Computed values

bilayer of α-In2Se3-type Ga2S3 (fourfold side up) on α-In2Se3-type Ga2S3 (fourfold side down) in AbBcA CaBbC stacking, stacking notation starts at the bottom, capitals mark anions; LDA (remark: not checked against measurements); VBM relative to the vacuum level above -5.377 eV; CBM energy referenced to the top-surface vacuum level -3.892 eV
stack of α-In2Se3-type In2S3 (fourfold side down), α-In2Se3-type In2S3 (fourfold side down) and α-In2Se3-type In2S3 (fourfold side up) (bottom to top) in AbBcA BaAcB AcBbA stacking, stacking notation starts at the bottom, capitals mark anions; LDA (remark: not checked against measurements; rough, as the gap is nearly or fully closed); VBM relative to the vacuum level above -5.379 eV; CBM energy referenced to the top-surface vacuum level -5.578 eV
double-layer α-In₂Se₃ with an AbBcA lower layer (4-fold side down) and a BaCcB upper layer (4-fold side up), ε_biaxial = +2%, registry given bottom first, anions in caps; HSE06 on r²SCAN+rVV10 geometries (remark: not checked against measurements); highest valence-band energy minus the top-side vacuum energy, at 0.42 of the way from the Γ point to the K point -5.554 eV; layer 1 character of the valence-band maximum (bottom layer = 1) 50 %; layer 2 character of the valence-band maximum (bottom layer = 1) 50 %; CBM at Γ vs. vacuum (top surface) -4.371 eV; CBM weight on layer 1 from the bottom 50 %; CBM weight on layer 2 from the bottom 50 %
a bilayer of PtSSe (S-Pt-Se from the bottom) on H-MoTe2 in AbA BaC stacking, sites lettered from the bottom, anions in capitals, strained to a common lattice; rev-vdW-DF2 (remark: not checked against measurements); VBM relative to the vacuum level above -4.836 eV; CBM energy referenced to the top-surface vacuum level -4.371 eV
5-layer stack of WS2 in AbA BaB CbC BcB CbC stacking, stacking notation starts at the bottom, capitals mark anions; optB86b-vdW (remark: not checked against measurements); VBM relative to the vacuum level above -5.314 eV; CBM energy referenced to the top-surface vacuum level -4.227 eV
4-layer MoS₂ slab in the AbA CaC AbA BaB configuration, stacking notation starts at the bottom, capitals mark anions; HSE06 on r²SCAN+rVV10 geometries (remark: not checked against measurements); VBM at Γ relative to the vacuum level above -5.801 eV; layer 1 character of the valence-band maximum (bottom layer = 1) 10 %; layer 2 character of the valence-band maximum (bottom layer = 1) 37 %; layer 3 character of the valence-band maximum (bottom layer = 1) 42 %; layer 4 character of the valence-band maximum (bottom layer = 1) 11 %; conduction band minimum at K relative to the top vacuum level -4.269 eV
a stack of MoS2, MoS2 and WS2 (bottom to top) in AbA CaC BcB stacking, sites lettered from the bottom, anions in capitals, strained to a common lattice; LDA (remark: not checked against measurements); VBM relative to the vacuum level above -5.337 eV; CBM energy referenced to the top-surface vacuum level -4.337 eV
WSe₂ (4 layers, AbA CaC AbA BcB polytype), stacking notation starts at the bottom, capitals mark anions; r²SCAN+rVV10 (remark: not checked against measurements); VBM at Γ relative to the vacuum level above -5.145 eV; layer 1 character of the valence-band maximum (bottom layer = 1) 7 %; layer 2 character of the valence-band maximum (bottom layer = 1) 31 %; layer 3 character of the valence-band maximum (bottom layer = 1) 46 %; layer 4 character of the valence-band maximum (bottom layer = 1) 17 %; E_CBM(0.53 Γ→K) − E_vac (top side) -3.854 eV
parallel bilayer of H-WTe2 on H-MoTe2 in AbA BcB stacking, stacking written from the bottom layer up, anion sites capitalized, lattice mismatch fully accommodated by strain; optB86b-vdW (remark: not checked against measurements); VBM relative to the vacuum level above -4.855 eV; CBM energy referenced to the top-surface vacuum level -3.913 eV
antiparallel SnSe₂ homobilayer with the stacking sequence AbC AcB, under a normal load of 1 GPa, stacking sequence read from the bottom, uppercase = anion; rev-vdW-DF2 with spin-orbit coupling (remark: not checked against measurements); VBM at Γ relative to the vacuum level above -6.022 eV; layer 1 character of the valence-band maximum (bottom layer = 1) 65 %; layer 2 character of the valence-band maximum (bottom layer = 1) 35 %; CBM energy at the M point referenced to the top-surface vacuum level -5.505 eV; CBM weight on layer 1 from the bottom 32 %; CBM weight on layer 2 from the bottom 68 %
a parallel bilayer of BN in Ab Bc stacking, at +2% biaxial strain, sites lettered from the bottom, anions in capitals; LDA (remark: not checked against measurements); VBM relative to the vacuum level above -6.049 eV; CBM energy referenced to the top-surface vacuum level -1.840 eV
a CuInP2S6-type monolayer of CuInP2Se6, relaxed from a polar start, dipole pointing up; PBEsol (remark: not checked against measurements); VBM relative to the vacuum level above -5.370 eV; CBM energy referenced to the top-surface vacuum level -4.368 eV
stack of MoSe2, MoSe2 and WSe2 (bottom to top) in AbA CaC BcB stacking, stacking written from the bottom layer up, anion sites capitalized, lattice mismatch fully accommodated by strain; LDA (remark: not checked against measurements); VBM relative to the vacuum level above -5.091 eV; CBM energy referenced to the top-surface vacuum level -4.109 eV
4-layer stack of MoSi2N4 in AbBcBbA BcCaCcB CaAbAaC AbBcBbA stacking, stacking notation starts at the bottom, capitals mark anions; optB86b-vdW (remark: not checked against measurements); VBM relative to the vacuum level above -5.114 eV; CBM energy referenced to the top-surface vacuum level -3.790 eV
monolayer of PtSe₂ atop a polar Ga₂Se₃ monolayer isostructural with α-In₂Se₃, (1×1)/(1×1) heterostructure, polar layer lattice-matched by strain and polarized away from the PtSe₂ on its six-coordinate side; r²SCAN+rVV10 (remark: not checked against measurements); highest valence-band energy minus the top-side vacuum energy, at 0.31 of the way from the Γ point to the K point -5.916 eV; layer 1 character of the valence-band maximum (bottom layer = 1) 18 %; layer 2 character of the valence-band maximum (bottom layer = 1) 82 %; CBM energy at the M point referenced to the top-surface vacuum level -4.931 eV; CBM weight on layer 1 from the bottom 95 %; CBM weight on layer 2 from the bottom 5 %
bilayer of WSSe (Se-W-S from the bottom) on MoSSe (S-Mo-Se from the bottom) in AbA BaB stacking, stacking written from the bottom layer up, anion sites capitalized, lattice mismatch fully accommodated by strain; r²SCAN+rVV10 (remark: not checked against measurements); VBM at Γ relative to the vacuum level above -5.894 eV; layer 1 character of the valence-band maximum (bottom layer = 1) 32 %; layer 2 character of the valence-band maximum (bottom layer = 1) 68 %; conduction band minimum at K relative to the top vacuum level -4.516 eV; CBM weight on layer 1 from the bottom 100 %; CBM weight on layer 2 from the bottom 0.00 %
antiparallel bilayer of MoSe2 in AbA CbC stacking, stacking notation starts at the bottom, capitals mark anions; rev-vdW-DF2 with spin-orbit coupling (remark: not checked against measurements); VBM at Γ relative to the vacuum level above -5.386 eV; layer 1 character of the valence-band maximum (bottom layer = 1) 50 %; layer 2 character of the valence-band maximum (bottom layer = 1) 50 %; E_CBM(0.56 Γ→K) − E_vac (top side) -4.147 eV; CBM weight on layer 1 from the bottom 50 %; CBM weight on layer 2 from the bottom 50 %
NbOI₂-type NbOBr₂ monolayer, εxx = εyy = +1%, geometry optimized from a polar structure; LDA (remark: not checked against measurements); VBM relative to the vacuum level above -5.812 eV; CBM energy referenced to the top-surface vacuum level -5.099 eV
monolayer H-MoSTe (S-Mo-Te from bottom to top) on monolayer WSe₂ with AbA CaC stacking, stacking written from the bottom layer up, anion sites capitalized, lattice mismatch fully accommodated by strain; LDA (remark: not checked against measurements); VBM relative to the vacuum level above -3.784 eV; CBM energy referenced to the top-surface vacuum level -3.543 eV
parallel bilayer InSe with AbbA BccB stacking, ε_biaxial = +2%, registry given bottom first, anions in caps; LDA (remark: not checked against measurements); VBM relative to the vacuum level above -5.702 eV; CBM energy referenced to the top-surface vacuum level -4.962 eV
monolayer of MoSe₂ atop a polar Ga₂Se₃ monolayer isostructural with α-In₂Se₃, 2×2 on √3×√3 R30°, polar layer lattice-matched by strain and polarized toward MoSe₂, contact on its tetrahedral side; rev-vdW-DF2 (remark: not checked against measurements); VBM relative to the vacuum level above -5.137 eV; CBM energy referenced to the top-surface vacuum level -4.098 eV
monolayer H-MoTe2 on a polar monolayer of α-In2Se3-type Ga2S3, 1×1 on 1×1 cells, the polar layer strained to fit, the polar layer's dipole towards H-MoTe2, which lies on its fourfold side; rev-vdW-DF2 (remark: not checked against measurements); VBM relative to the vacuum level above -5.099 eV; CBM energy referenced to the top-surface vacuum level -3.942 eV
AbA BaB-stacked van der Waals heterostructure of monolayer MoSSe (S-Mo-Se, S side down) on monolayer WSe₂, stacking written from the bottom layer up, anion sites capitalized, lattice mismatch fully accommodated by strain; rev-vdW-DF2 with spin-orbit coupling (remark: not checked against measurements); energy of the valence band top at K measured from the vacuum level above -4.464 eV; layer 1 character of the valence-band maximum (bottom layer = 1) 99 %; layer 2 character of the valence-band maximum (bottom layer = 1) 1 %; conduction band minimum at K relative to the top vacuum level -4.020 eV; CBM weight on layer 1 from the bottom 0.00 %; CBM weight on layer 2 from the bottom 100 %
a parallel bilayer of HfS2 on H-MoTe2 in AbA CaB stacking, sites lettered from the bottom, anions in capitals, strained to a common lattice; rev-vdW-DF2 (remark: not checked against measurements; rough, as the gap is nearly or fully closed); VBM relative to the vacuum level above -5.422 eV; CBM energy referenced to the top-surface vacuum level -5.428 eV